DFT results

Compound	Symmetry	Functional	Magnetic moment per atom [μB/atom]
tetragonal ZnGeTeO₆	#102	HSE06 hybrid DFT	0.00